First-principles data

MACE-MPA-0 (machine-learned potential) gives a neutral vacancy on the Au sublattice (V_{Au}) (next to 4 Ag and 8 Au) in orthorhombic AgAu3 (space group Cmmm) (32-atom supercell, Au-rich conditions) a formation enthalpy of 0.63 eV. HSE06 hybrid DFT predicts that tetragonal Al3CuNi2 (space group P4/mmm) has a density of states within about 0.4 eV of the Fermi energy of 0.218 states/eV per atom. r2SCAN meta-GGA gives rhombohedral Ru7Ta6 (space group R-3m) an a-axis lattice constant of 5.124 angstrom and a cell parameter along the c axis of 27.03 angstrom. HSEsol predicts that the (010) surface of MgHgS2 (space group Pmc21) (21.0 Å film) has an ionization potential of 6.87 eV. HSE06 hybrid DFT gives the (010) surface of Pb5S4Te (space group Immm) (12.1 Å film) a calculated E_gap of 1.65 eV. r2SCAN meta-GGA predicts that Sn incorporated on the Ga sublattice (Sn_{Ga}) in tetragonal Ga2Ru2Sc (space group P4/mbm) (1 out of 12) has a substitution energy of 1.00 eV. GGA-PBEsol gives Pt incorporated on the Ag sublattice (Pt_{Ag}) in tetragonal GaAgS2 (25% Pt doping) a total magnetization of the cell of 0.950 μ_B and a largest local spin magnetic moment μ_spin of 0.410 μ_B. HSE06 hybrid DFT gives the orthorhombic CdSr2PAs(1 1 0) surface (space group Cmc21) (12.6 Å thick film) an electron affinity of 1.96 eV. HSE06 hybrid DFT gives monoclinic ordered CuAlS1.5Te0.5 (space group C2) a volume per atom of 20.6 A^3/atom. optB88-vdW predicts that the neutral S self-interstitial (S_{i}) in monoclinic HfSTe (space group P21/m) (vs. pure elements, 24 atoms/cell) has a formation enthalpy of 0.92 eV. PBEsol+DMFT predicts that orthorhombic CuRhZrSi2 (space group F222) has a largest screened d-shell local moment in the paramagnetic phase of 0.051 μ_B, a max. d-shell μ_inst of 1.130 μ_B and a QP mass enhancement of 1.026. r2SCAN meta-GGA predicts that Al incorporated on the As sublattice (Al_{As}) in tetragonal La4GeAs2 (space group I-42d) (1 out of 8) has a density of states within about 0.4 eV of the Fermi energy of 0.777 states/eV per atom. HSE06 hybrid DFT predicts that trigonal Pd2Si (space group P31m) has a density of states within about 0.4 eV of the Fermi energy of 0.175 states/eV per atom. EAM (force field) predicts that the trigonal Au2Pt(10-10) surface (space group P-3m1) (12.2 Å thick film) has a specific surface energy of 0.62 J/m2. HSE06 hybrid DFT gives Sr incorporated on the Ca sublattice (Sr_{Ca}) in cubic pyrochlore Nb2Ca2O7 (1 out of 8) a calculated largest gap near E_F of 2.866 eV and a calculated energy of the lowest unoccupied state relative to the highest occupied state of 2.866 eV. In the lab, undoped Nb2Ca2O7 (phase not stated) shows a band gap of 4.3 eV (powder). HSE06 hybrid DFT gives Ba3LaO4 (space group Pmn21) a calculated E_gap of 0.00 eV. HSE06 hybrid DFT predicts that monoclinic MoV2SrO8 (space group C2/m) has a largest local spin magnetic moment μ_spin of 1.469 μ_B. SCAN+rVV10 predicts that tetragonal InCu3Ba (space group I4mm) (remark: doubtful: it includes the strain energy of another functional's geometry) has a formation energy of -0.06 eV per atom. r2SCAN meta-GGA gives the hexagonal TbH3O3(0001) surface (space group P63/m) (7.0 Å thick film) a largest local spin magnetic moment μ_spin of 5.937 μ_B. GGA-PBEsol predicts that Al incorporated on the Zn sublattice (Al_{Zn}) (site 2 of 2) in trigonal ZnCdMgSe3 (space group P3m1) (1 out of 6) (remark: doubtful) has a total magnetization of the cell of 0.425 μ_B and a largest local spin magnetic moment μ_spin of 0.026 μ_B. mBEEF gives a two-dimensional crystal of rhombohedral RhSb3S8 (space group R-3m) (2-layer slab) a density of states within about 0.2 eV of the Fermi energy of 0.485 states/eV per atom. PET-OMat-S (machine-learned potential) predicts that monoclinic Co2Cs4Se3SF2 (space group Cm) has a volume per atom of 24.6 A^3/atom. r2SCAN meta-GGA predicts that tetragonal Al2GaMn (space group I4/mmm) has a density of states within about 0.2 eV of the Fermi energy of 0.388 states/eV per atom, a ⟨v_F⟩ of 4.844 10⁵ m/s, an electron spin polarization in an energy window around E_F of 0.89 % and a largest local spin magnetic moment μ_spin of 2.832 μ_B. HSE06 hybrid DFT predicts that monoclinic Ba6NO3F2 (space group C2/m) has a density of states within about 0.4 eV of the Fermi energy of 0.183 states/eV per atom.